Calculated properties

1. MgTiO3 (R-3), on the lattice of MgSiO3: HSE06+D3(BJ) theoretical band gap 5.45 eV [lab value: unstrained MgTiO3 (geikielite, R-3): band gap 3.7 eV]